clean W(110) surface after addition of 4.7 F/nm², recoil ejection of F from the surface, F knocked outward at 0° to the surface normal, starting 0.12 Å below the highest atom, 3 F-W bonds to the substrate, 0.85 nm² supercell at 0 K; r2SCAN molecular dynamics (remark: not checked against measurements); outward kinetic energy left to the F once it has escaped (estimated after a recoil of 5.452 eV) 0.17 eV; outward kinetic energy left to the F once it has escaped (estimated after a recoil of 7.541 eV) 2.29 eV
the reaction (CH3)2NNH2* → CH3N(CH2)NH2* + H* on Ir(111) precovered with 2.9 PF3 per nm², 1.03 nm² cell; harmonic transition-state theory on RPBE//rev-vdW-DF2 (remark: any barrier to entering the layer is left out; may be too fast, as any rise to the separated fragments isn't counted); log10 of the reaction probability per collision from the gas (300 °C, if the layer doesn't block it) -11.5
GaN, P-on-N substitution neighboring a Mn-on-Ga substitution, charge +1, Cs but nearly C3v symmetry, local vibrational mode: the 3rd highest of 3, in a phonon gap; DFT (r2SCAN) (remark: its lab check passed, but had no case like this); harmonic wavenumber 433 cm-1
interstitial Cl in a-InGaZnO4 at a reduced density of 5.53 g/cm³, averaged over sites; hybrid DFT (HSE06) (remark: a learned potential made the glass; not checked against measurements; a lower hop is often missed; one hop doesn't show how mobile it is); lowest single-hop barrier (charge -1, Cl moves to another place) 1.00 eV
HNMe2 adsorbed on InP(100)-(2×2), ending in P dimers with one H each, adsorbed as the whole molecule, 0.72 per square nanometre; r2SCAN+rVV10; deformation energy of the surface 0.22 eV; deformation energy of the adsorbate 0.03 eV; interaction energy of the deformed adsorbate and surface -0.91 eV; nonlocal dispersion term of the adsorption energy -0.30 eV
carbon interstitial (C_i) in the vicinity of the SiO2–4H-SiC(1-100) interface, 0.6 Å past interface 2 into the amorphous SiO2, for q = +2 bound to 1 O + 1 Si, for q = -2 bound to 3 Si; TASK (remark: one site in one model; the same calculation in HSE06 missed its lab check); transition level above valence band of 4H-SiC (+1/0) 0.51 eV
HCOOH* → CHOH* + O* on EtCp-precovered Ru(10-15) (1.8 EtCp/nm²), supercell area of 1.69 nm²; rev-vdW-DF2 (remark: this method missed its lab check on clean surfaces' barriers; an adsorbed state may be short-lived); activation barrier from the adsorbed reactant 0.84 eV
Si, substitutional Te neighboring substitutional Au, charge 0, spin 1/2, about Cs symmetry, nucleus: Si with 4 Si at 2.34 to 2.36 Å, 5.77 Å from the atom with the most spin, mean of 2 alike; r2SCAN on HSE06 geometries (remark: the isotropic part lacks core polarization); isotropic ²⁹Si hyperfine coupling a -11.8 MHz; axial ²⁹Si hyperfine coupling b (A∥ = a + 2b) -2.15 MHz
anatase TiO2 in I41/amd, vanadium (V, which isn't a vacancy) on Ti's site, charge +2, spin 1/2, about C1 symmetry, nucleus: V with 6 O at 1.69 to 2.09 Å, part of the defect, 2.09 Å from the atom with the most spin; PBEsol on HSE06 geometries (remark: transition-metal guests' couplings missed their lab check; a lower, rearranged state exists); isotropic ⁵¹V hyperfine coupling a -13.4 MHz; axial ⁵¹V hyperfine coupling b (A∥ = a + 2b) 0.94 MHz
Ge(100)(2×1)-H, one H atop each dimer atom, etch step H(g) → H (on its neighbour Ge), with the surface's Ge-Ge parted (the first reaction of H• near the Ge-Ge back bond of (*Ge)2(*GeH)GeH), 1.28 nm² supercell; rev-vdW-DF2//r2SCAN+rVV10 (remark: not checked against measurements); reaction energy (from the separated reactants to the product) -1.16 eV
gaseous GeCl3(hfac), name: trichloro(hexafluoroacetylacetonato)germane; binary-encounter-Bethe (BEB) theory on G0W0 levels//ωB97X-D3(BJ) (remark: not checked against measurements); total electron-impact ionization cross section at 12 eV 0.132 Å²; total electron-impact ionization cross section at 15 eV 1.84 Å²; total electron-impact ionization cross section at 20 eV 6.87 Å²; total electron-impact ionization cross section at 30 eV 16.1 Å²; total electron-impact ionization cross section at 50 eV 25.5 Å²; total electron-impact ionization cross section at 70 eV 28.6 Å²
an As vacancy with added F near the interface of Al2O3 on As-terminated In0.5Ga0.5As(001), 1.1 Å into the In0.5Ga0.5As from interface 1, the upper As-terminated (001) face of In0.5Ga0.5As against Al2O3; TASK (remark: one site in one model; shallow levels aren't counted); stable charge with the Fermi level at the VBM of In0.5Ga0.5As 2 e; stable charge with the Fermi level at the CBM of In0.5Ga0.5As 0.00 e